Q: What does RPBE give for aluminum (Fm-3m) (fully relaxed (111)[-1-12] shear deformation)?
A: The true shear stress τ at γ = 1.4% is 0.39 GPa, the true shear stress τ at γ = 3.5% is 0.99 GPa, the true shear stress τ at γ = 7% is 1.99 GPa, the true shear stress τ at γ = 10.5% is 3.01 GPa and the true shear stress τ at γ = 14% is 3.84 GPa.

Task: estimate the LAK on r2SCAN geometries result for an In atom (bonded to 5 O at 2.04 to 2.43 Å) in non-crystalline InGaZnO4 formed by cooling at 3 kelvin per picosecond (melt-quench model no. 2, without defects) (remark: such values missed their lab check, which had only other elements; a learned potential made the glass).
Answer: QCC C_Q for In-115 224 MHz

Task: estimate the rev-vdW-DF2 result for CH3OH adsorbed on Si-terminated PtSi(011) (axes b < a < c) (remark: this method missed its lab check).
Answer: surface binding energy of the adsorbate, Eb (negative if bound) -0.81 eV and formation energy taking CH4(g), H2O(g) and H2(g) as reference states 0.36 eV

Task: estimate the RPBE//rev-vdW-DF2 result for SiH3SiH2SiH2* → SiH3SiH2* + SiH2* on Si-terminated C54-TiSi2(111) (remark: not checked against measurements).
Answer: reaction energy for separately adsorbed reactants and products -0.28 eV

Q: What does PBE0-D3(BJ)//ωB97X-D3(BJ) give for gaseous Ni(PF3)3 (name: tris(trifluorophosphine)nickel) (remark: not checked against measurements; the double hybrid and the other functionals disagree)?
A: The first vertical ionization energy is 8.63 eV and the adiabatic ionisation energy is 7.75 eV.

Task: estimate the r2SCAN-D4//ωB97X-D3(BJ) result for the protonolysis reaction RhCl3(g) + HCOOH(g) → Rh(HCOO)Cl2(g) + HCl(g) (remark: the same calculation in ωB97M-V missed its lab check on activation energies; a ground state's spin is unsure).
Answer: activation enthalpy at 298 K relative to the separated reactants on the triplet surface -41.6 kJ mol⁻¹

Task: estimate the ωB97M-V/SMD//B3LYP-D4 result for the aqueous cleavage of the Ge-S bond of Ge(OH)3-SGeH3 (a cluster model of sulfur-passivated germanium) by HF2⁻ (with 3 extra explicit water molecules and 1 M etchant, via an associative route) (remark: this method missed its lab check).
Answer: ΔE_elec of the reactant complex vs. separated reactants -62.9 kJ mol⁻¹, electronic energy ΔE of the first TS (formation of the germanium-fluorine bond) with the isolated reactants as zero -26.4 kJ mol⁻¹, electronic energy of the intermediate adduct with respect to the isolated reactants -49.4 kJ mol⁻¹, electronic energy of TS2 (Ge-S bond cleavage) relative to the separated reactants -3.3 kJ mol⁻¹ and Eel(product complex) − Eel(separated reactants) -62.5 kJ mol⁻¹

Q: What does DFT (PBEsol) give for one layer of pseudomorphic Pt on Ru(0001) (remark: the added element's arrangement is assumed)?
A: The electron work function is 5.62 eV.